Computed values

Crystal & Symmetry & System & Functional & Remark & Result \\
\hline
amorphous mixed oxide of indium, gallium and zinc in the atomic proportions 1:1:4 & - & O atom (bonded to 1 Ga and 2 Zn; 2.96 Å from the defect) at an O vacancy (charge +2; the missing O was bonded to 1 In and 3 Zn; nearest metals Zn at 2.4 Å, Zn at 2.4 Å, Zn at 2.4 Å, In at 2.6 Å and Zn at 3.1 Å) & r²SCAN & not checked against measurements; a learned potential made the glass; includes a lasting rearrangement of the glass; without the cell's charged background, about 0.2 eV higher per unit of positive charge; with the core hole its sign may differ & initial-state O 1s binding-energy shift (relative to its element's mean in the defect-free film) 0.19 eV; initial-state O 1s binding-energy shift (relative to the same atom without the defect) 0.49 eV \\
monoclinic zirconia & P2$_1$/c, No. 14 & O-site C, charge -2, on the O site with 4 Zr at 2.15 to 2.27 Å, atom: C with 4 Zr at 2.12 to 2.17 Å and 3 O at 2.64 to 2.73 Å, part of the defect & r2SCAN ΔSCF & such values missed their lab check & initial-state part of the C 1s shift (relative to interstitial C at charge +4) -10.40 eV \\
dissociation of adsorbed CH$_3$CCHCCH$_3$ into adsorbed CH$_3$CCHCCH$_2$ and H on the Al/Sc-terminated Al$_3$Sc(111) surface & - & - & rev-vdW-DF2 & - & C-H distance in the transition state (breaking bond) 1.73 Å; magnitude of the transition state's imaginary frequency (rigid slab) 1057 cm-1; net Bader charge on the adsorbate in the transition state -2.66 e; zero-point correction to the forward barrier -0.16 eV \\
a free-standing (110) film of 6 cation layers cut from tetragonal (P42/nmc) Hf0.5Zr0.5O2 & - & indexed on a 3.6 × 3.6 × 5.2 Å cell, Hf and Zr in alternate planes, with 1 H2O taken up on each face per 26 Å² cell & one-shot HSE06 on r2SCAN+rVV10 orbitals and geometries & not checked against measurements & energy of the crystal that it was cut from relative to the bulk monoclinic (P21/c) phase 125.9 meV per cation \\
reaction Ir(CH$_3$NC(CH$_3$)NCH$_2$)* → Ir* + CH$_3$NC(CH$_3$)NCH$_2$* on Al/Ir-terminated IrAl(110) & - & - & rev-vdW-DF2 & the barrier may be too low, as DFT didn't follow the whole path & Ir-N distance in the transition state (breaking bond) 2.44 Å; magnitude of the transition state's imaginary frequency (rigid slab) 54 cm-1; net Bader charge on the adsorbate in the transition state -1.89 e; zero-point correction to the forward barrier -0.04 eV \\
the gas-phase reaction NbH3Cp2 → NbHCp2 + H2 & - & - & a collision-limit estimate on ωB97M-V//PBE0-D3(BJ) with Lindemann falloff & not checked against measurements; the products need a change of spin & log10 of an upper bound on the rate constant in s⁻¹ (300 °C, in 100 Pa of N2) 6.6 \\
one Li atom on free-standing pristine monolayer GaSe & - & - & rev-vdW-DF2 on r2SCAN+rVV10 geometries & not checked against measurements & barrier to pass through the sheet from where it lands 1.12 eV \\
Mo(O)H + O⁻ channel of DEA to gaseous MoO$_2$H & - & - & CCSD(T)//ωB97X-D3(BJ) & not checked against measurements; some of this molecule's thresholds have a large triples correction & thermochemical threshold energy at 0 K 5.18 eV \\